DFT results

compound & space group & case & method & result \\
\hline
Sr2CaRuS6 & I4/m & - & SevenNet-0 (machine-learned potential) & lowest Γ-point phonon frequency excluding acoustic modes (imaginary reported as negative) -42.23 cm⁻¹ \\
rhombohedral zinc lanthanum vanadium oxide ZnLa$_2$VO$_6$ & R$\bar{3}$ & - & PBEsol & lowest Γ-point phonon frequency excluding acoustic modes (imaginary reported as negative) 22.26 cm⁻¹ \\
In3GaAl2Sb6 & P3m1 & - & PET-MAD-S 1.6+D3(BJ) (machine-learned potential) & lowest Γ-point phonon frequency excluding acoustic modes (imaginary reported as negative) 24.25 cm⁻¹; average lattice thermal conductivity at 300 K 9.669 W/mK; in-plane (⊥ c) lattice thermal conductivity at 300 K 11.23 W/mK; κ$_{ph}$ ∥ c at 300 K 6.549 W/mK; average lattice thermal conductivity of the isotopically pure crystal at 300 K 9.768 W/mK \\
tetragonal Au$_2$GaBS$_4$ & I$\bar{4}$ & - & r²SCAN+D4 & lowest Γ-point phonon frequency excluding acoustic modes (imaginary reported as negative) -30.90 cm⁻¹ \\
2H-stannic sulfide & P$\bar{3}$m1 & +0.8% equibiaxial strain in (10$\bar{1}$0) & r²SCAN+D3(BJ) & lowest Γ-point phonon frequency excluding acoustic modes (imaginary reported as negative) 204.4 cm⁻¹ \\
tetragonal intermetallic Ta$_8$Ag & I4/mmm & - & PET-OMat-S (machine-learned potential) & lowest Γ-point phonon frequency excluding acoustic modes (imaginary reported as negative) 68.87 cm⁻¹ \\
monoclinic cesium rubidium tin oxide CsRbSn$_2$O$_3$ & C2 & - & MACE-MPA-0 (machine-learned potential) & lowest Γ-point phonon frequency excluding acoustic modes (imaginary reported as negative) 41.60 cm⁻¹ \\
monoclinic K$_2$AcSbS$_4$ & P2/m & - & PBEsol & lowest Γ-point phonon frequency excluding acoustic modes (imaginary reported as negative) -81.17 cm⁻¹; ⟨ε$_∞$⟩ 6.267; isotropically averaged refractive index n(λ → ∞) 2.503 \\